Computed values

r2SCAN+rVV10 gives Mo3ReSe4Te4 in Pm (ε_[010] = -0.5%, uniaxial) a density of states within about 0.4 eV of the Fermi energy of 0.257 states/eV per atom, a strain energy of 0.179 meV per atom and a σ_uniaxial (tensile > 0) of -0.619 GPa. DFT (PBEsol) predicts that Ag3Ga2BiSe6 in C2/m has a cell volume per atom of 21 Å3/atom.